First-principles data

| formula | system | functional | remark | E_f per adsorbate at 0.9 nm⁻² (average, referenced to CH4(g) and H2(g)) [eV] | E_f per adsorbate at 1.7 nm⁻² (average, referenced to CH4(g) and H2(g)) [eV] | E_f per adsorbate at 2.6 nm⁻² (average, referenced to CH4(g) and H2(g)) [eV] | E_f per adsorbate at 3.4 nm⁻² (average, referenced to CH4(g) and H2(g)) [eV] |
|---|---|---|---|---|---|---|---|
| layer of adsorbed C2H5C5H4 on a Rh(100) slab | supercell area of 1.16 nm² | RPBE//rev-vdW-DF2 | not checked against measurements | 6.72 | 6.92 | 7.25 | 7.81 |